- Si(001)-(2×1), bare except at the reaction site, reaction BH2* → BH* + H* (decomposition of an adsorbed fragment; the group's H moves to a surface Si atom that is three or more bonds from its site, and its B atom bonds to a surface Si atom that is two bonds from its site) at neighbouring atoms of two dimers in one row (Si-BH2 and Si-H), A = 2.36 nm² per surface cell: r2SCAN+rVV10 (remark: this method missed its lab check on barriers; a state with two lone dangling bonds may have a lower, spin-polarized form; the reference surface isn't in its lowest form; the surface rearranged as it relaxed) activation barrier 1.35 eV, reverse barrier 2.10 eV
- amorphous SiO2 with 4.1 OH per nm², reaction O-H* + HfCp(OMe)3 → O-Hf(OMe)3* + CpH (HfCp(OMe)3 = (cyclopentadienyl)trimethoxohafnium), 1.45 nm² cell: optB88-vdW//r2SCAN+rVV10 (remark: r2SCAN+rVV10 missed its lab check on barriers; one patch of a glass that a learned potential made; the adsorbed and transition states count from slightly different forms of the surface; the reference surface relaxed to a lower form; the slab has a lower form) activation barrier (from the adsorbed state) 1.23 eV
- H-covered Ge(110) surface, apart from the reacting sites, reaction AsH2C(CH3)3(g) → AsHC(CH3)3* + H* (dissociative adsorption) at two bonded surface atoms (bare Ge and bare Ge), A = 1.36 nm² per surface cell: HSE06-D3(BJ)//r2SCAN+rVV10 (remark: r2SCAN+rVV10 missed its lab check on barriers) activation barrier (from the adsorbed state) 0.84 eV, transition-state energy (relative to the separated reactants) -0.47 eV, reverse barrier 1.32 eV
- H-terminated Si(001)-(2×1) except at the reaction site, reaction SiH2Cl2(g) → SiH2Cl* + Cl* (dissociative adsorption; SiH2Cl goes to the Si atom and Cl to the Ga atom) at the two atoms of one dimer (bare Si and bare Ga), A = 2.36 nm² per surface cell: HSE06-D3(BJ)//r2SCAN+rVV10 with a ωB97M-V cluster correction (remark: r2SCAN+rVV10 missed its lab check on barriers) activation barrier (from the adsorbed state) 0.59 eV, transition-state energy (relative to the separated reactants) 0.06 eV, reverse barrier 1.09 eV, overall barrier (largest rise from any state to a later one) 0.59 eV
- clean Si(001)-2×1, reaction NH3(g) → NH2* + H* (dissociative adsorption; NH2 goes to the Si atom and H to the Ge atom) at neighbouring atoms of two dimers in one row (bare Si and bare Ge), 2.36 nm² cell: r2SCAN+rVV10 (remark: this method missed its lab check on barriers; a state with two lone dangling bonds may have a lower, spin-polarized form; the adsorbed state is at another site) activation barrier (from the adsorbed state) 1.11 eV
- β-Si3N4(0001) surface with 6.0 NH2 groups and 6.0 NH groups per nm², etch step (*N)2(*NH)Zr(NH2) + HCl(g) → (*N)2(*NH)ZrCl + NH3(g) (HCl replacing NH2; Zr in place of the reacting Si atom; the site also has a dative bond to *NH), simulation cell of 1.50 nm²: HSE06-D3(BJ)//r2SCAN+rVV10 with a ωB97M-V cluster correction (remark: r2SCAN+rVV10 missed its lab check on barriers; a barrierless path may exist; a higher saddle may lie on the way; the saddle covers only a later part of the step; the saddle may be that of another motion) activation barrier (from the start of the path) 0.42 eV, transition-state energy (relative to the separated reactants) -1.61 eV, overall barrier (largest rise from any state to a later one, desorption included) 0.55 eV
- Cu native-oxide surrogate, Cu2O(100) with 5.6 bridging OH per square nanometer, reaction MoF6 → MoF5* + F*, A = 1.43 nm² per cell: rev-vdW-DF2//r2SCAN+rVV10 (remark: r2SCAN+rVV10 missed its lab check on barriers; a spin crossing wasn't calculated; a structure isn't fully relaxed; an electron probably moves on adsorption; the adsorbed molecule is an ion) activation barrier (from the adsorbed state) 0.87 eV
- AlN(0001) with 75% of the surface Al atoms bearing NH2 and 25% bearing NH3, reaction N-H* + MoO2Br2 → N-MoO2Br* + HBr, A = 1.00 nm² per cell: ωB97M-V//r2SCAN+rVV10 (remark: r2SCAN+rVV10 missed its lab check on barriers; includes a surface proton's move; the polar slab has an unscreened field) activation barrier (from the adsorbed state) 0.59 eV
- GaF3(01-12) at its fivefold site, ligand transfer F* + AlCl(CH3)2 → Cl* + AlF(CH3)2, which hands Cl to a top Ga atom (originally bonded to 5 F), surface area of 2.01 nm² per cell: HSE06-D3(BJ)//r2SCAN+rVV10 (remark: r2SCAN+rVV10 missed its lab check on barriers; no saddle was found; the ligand ends on another atom) activation barrier (from the adsorbed state) 1.75 eV
- clean Cu(111), reaction C2H3O2* → C2H3O* + O* at a full inhibitor layer of acetic acid (bound by AcOH → C2H3O2* + ½ H2; 6.7 per nm²), A = 1.48 nm² per cell: rev-vdW-DF2//r2SCAN+rVV10 (remark: r2SCAN+rVV10 missed its lab check on layers' densities and losses) activation barrier 2.34 eV
- H-covered Si(001)-2×1, with one C atom just under the site, reaction Ge2H6(g) + H* → GeH3* + GeH4(g) (exchange with a surface group; the molecule's Ge atom gives one of its own H atoms to the leaving group, and takes the surface's) at a surface Si atom, 2.36 nm² cell: ωB97M-V//r2SCAN+rVV10 (remark: not checked against measurements) activation barrier (from the adsorbed state) 1.76 eV, transition-state energy (relative to the separated reactants) 1.29 eV, reverse barrier (from the adsorbed products) 1.64 eV, overall barrier (largest rise from any state to a later one, desorption included) 1.76 eV
- clean TiN(100), reaction Ru(tmm)(CO)3 → Ru(tmm)(CO)2* + CO* (Ru(tmm)(CO)3 = tricarbonyl(trimethylenemethane)ruthenium) at a full inhibitor layer of butyltrihydroxysilane (bound by Si(nBu)(OH)3 → SiC4H11O3* + ½ H2; 5.6 per nm²), A = 1.78 nm² per cell: optB88-vdW//r2SCAN+rVV10 (remark: not checked against measurements; a surface atom is drawn up, over an unknown barrier; from a constrained structure, not a true saddle; its electronic state is in doubt) activation barrier (from the adsorbed state) 10.09 eV
- fluorinated anatase TiO2(101), with 5.2 terminal F and 5.2 bridging F per nm², etch step *TiF2 + HCl(g) → *TiF2-Cl + H (on 1 F) (HCl splitting its H-Cl bond), 1.16 nm² cell: rev-vdW-DF2//r2SCAN+rVV10 (remark: not checked against measurements) activation barrier (from the adsorbed state) 1.02 eV, transition-state energy (relative to the separated reactants) 0.84 eV, overall barrier (largest rise from any state to a later one) 1.02 eV
- W(110) with 5.3×10¹⁴ cm⁻² Cl adsorbed on the terrace, etch step *WCl3 + *Cl → WCl4(g) (the W is an adatom, and takes Cl from the terrace), surface area of 1.13 nm² per cell: RPBE//r2SCAN+rVV10 (remark: not checked against measurements) activation barrier (from the start of the path) 0.74 eV, reverse barrier (from the adsorbed products) 0.12 eV
- amorphous HfO2 with 6.7 OH per nm², reaction SiMe3(NHSiMe3) → SiMe3* + NHSiMe3* (SiMe3(NHSiMe3) = hexamethyldisilazane), 1.19 nm² cell: HSE06-D3(BJ)//r2SCAN+rVV10 (remark: r2SCAN+rVV10 missed its lab check on barriers; one patch of a glass that a learned potential made) activation barrier (from the adsorbed state) 1.23 eV, transition-state energy (relative to the separated reactants) -0.10 eV
- hydroxyl-covered α-Al2O3(0001) surface bearing 15.3 bridging OH groups nm⁻², reaction O-H* + TiCl4 → O-TiCl3* + HCl (first ligand exchange), A = 1.37 nm² per surface cell: RPBE//r2SCAN+rVV10 (remark: r2SCAN+rVV10 missed its lab check on barriers) activation barrier (from an intermediate) 0.42 eV, transition-state energy (relative to the separated reactants) 0.59 eV, reverse barrier (from an intermediate) 0.60 eV, overall barrier (largest rise from any state to a later one, desorption included) 0.59 eV
- clean Mo(110), reaction CH3S* + H2 → MeSH + H* at a full inhibitor layer of methanethiol (bound by MeSH → CH3S* + ½ H2; 7.8 per nm²), A = 1.54 nm² per cell: rev-vdW-DF2//r2SCAN+rVV10 (remark: r2SCAN+rVV10 missed its lab check on layers' densities and losses) activation barrier (from the adsorbed state) 1.03 eV, transition-state energy (relative to the separated reactants) 0.98 eV, reaction energy (from the separated reactants to the adsorbed products) 0.84 eV, reaction energy (from the separated reactants to the separated products) 1.26 eV, reaction energy (from the separated reactants to the separated products, with the surface annealed) 0.77 eV, desorption energy of the gaseous product 0.42 eV
- H-passivated Si(001)-(2×1), reaction Sn (second layer) + Si (top layer) → Sn (top layer) + Si (second layer) (direct exchange between the top two layers; the two bonded atoms swap places directly, with no adatom or vacancy to help), A = 2.36 nm² per surface cell: rev-vdW-DF2//r2SCAN+rVV10 (remark: not checked against measurements) activation barrier 2.77 eV, reverse barrier 2.74 eV, overall barrier (largest rise from any state to a later one) 2.77 eV
- pristine (10-10) facet of hexagonal wurtzite ZnO, etch step HBr(g) → Br (on 1 Zn) + H (on 1 O) (HBr splitting its H-Br bond, starting over Zn and O), simulation cell of 1.34 nm²: r2SCAN+rVV10 (remark: not checked against measurements; no saddle was found) activation barrier (from the start of the path) 0.00 eV
- LaF3(0001), ligand transfer F* + BCl3 → Cl* + BFCl2, which hands Cl to a top La atom (originally bonded to 9 F), 1.33 nm² cell: HSE06-D3(BJ)//r2SCAN+rVV10 (remark: r2SCAN+rVV10 missed its lab check on barriers) activation barrier (from the adsorbed state) 0.43 eV, transition-state energy (relative to the separated reactants) -0.99 eV, reverse barrier (from the adsorbed products) 0.32 eV, overall barrier (largest rise from any state to a later one, desorption included) 0.58 eV
- Pt(111), with a quarter layer of O in fcc hollows (2×2), reaction RuCp2 → Ru(C5H5)* + C5H5* (dissociative adsorption), A = 1.07 nm² per surface cell: rev-vdW-DF2//r2SCAN+rVV10 (remark: r2SCAN+rVV10 missed its lab check on barriers; a lower path may exist; its electronic state is in doubt) activation barrier (from the adsorbed state) 0.67 eV, transition-state energy (relative to the separated reactants) -0.05 eV, reverse barrier 0.46 eV, overall barrier (largest rise from any state to a later one) 0.67 eV
- YF3(010), ligand transfer F* + AlCl(CH3)2 → CH3* + AlFCl(CH3), which hands CH3 to a top Y atom (originally bonded to 8 F), 1.66 nm² cell: HSE06-D3(BJ)//r2SCAN+rVV10 (remark: r2SCAN+rVV10 missed its lab check on barriers; a higher saddle may lie on the way; a lower path may exist) activation barrier (from the adsorbed state) 1.50 eV, transition-state energy (relative to the separated reactants) -0.10 eV, reverse barrier (from the adsorbed products) 1.09 eV, overall barrier (largest rise from any state to a later one, desorption included) 2.53 eV
- hydrogenated amorphous silicon carbide (a-SiC:H, 42 at.% H, Si40C44H60 cell), reaction Si-CH3 + H2 → Si-H + CH4 of one molecule with one Si-CH3 bond, at the bond site of the lowest-energy saddle point identified: PBE0-D3(BJ) on r2SCAN+rVV10 geometries (remark: barely checked against measurements; the glass is a bond-switching model; probably about 0.2 eV too low, to judge by coupled cluster on molecules) activation barrier (from the molecule's lowest state beside the bond) 2.13 eV
- otherwise clean GaN(10-10) surface, reaction Ga(CH3)2* + H* → GaCH3* + CH4(g) (elimination from an adsorbed fragment; the group's CH3 leaves with the other site's H) at two bonded surface atoms (Ga-H and N-Ga(CH3)2), A = 1.32 nm² per surface cell: r2SCAN+rVV10 (remark: not checked against measurements) activation barrier 2.28 eV, reverse barrier (from the adsorbed products) 1.69 eV